First-principles data

## antimony oxysulfide, free-standing 2D crystal, in-plane uniaxial ε = +4.8%, ⊥ shortest lattice translation
DFT-HSE06 results
E<sub>vac</sub> − E<sub>CBM</sub>: 3.11 eV

## Hf<sub>3</sub>SeS<sub>5</sub>, free-standing 2D crystal
DFT-PBEsol results
E<sub>vac</sub> − E<sub>CBM</sub>: 5.15 eV

## ScBCO, free-standing 2D crystal
DFT-HSE06 results
remark: doubtful
E<sub>vac</sub> − E<sub>CBM</sub>: 3.68 eV

## InGe2SbS5, sheet, +1.2% biaxial strain in its plane
HSE06@PBE results
remark: doubtful
E<sub>vac</sub> − E<sub>CBM</sub>: 4.62 eV